| formula | system | theory | remark | result |
|---|---|---|---|---|
| InGaZnO4 (amorphous, bare surface) | surface Ga atom (bonded to 3 O, and to N of the adsorbate; 1.8 Å below the adsorbate-free surface's top heavy atom) beside reacted Ta(NMe2)5 (split into C8H24N4Ta (on Ga and O) and C2H6N (on Ga)), at a coverage of 0.86/nm² | PBEsol ΔSCF on r2SCAN+rVV10 geometries | its lab check passed, but had no case like this; one small patch, and a learned potential made the glass; its calibration, in a metal, may not carry over; other products may be lower | Ga 2p3/2 BE (vs. E_vac of the adsorbate-free surface, one-point calibration to experiment) 1122.48 eV |
| Cr/TiN(111) (Ti-terminated, clean), single adatom | - | r2SCAN+rVV10 | this method missed its lab check on barriers; the program warned about an electronic state; the slab's magnetism may be an artefact | minimum activation energy for surface diffusion by hopping 0.102 eV |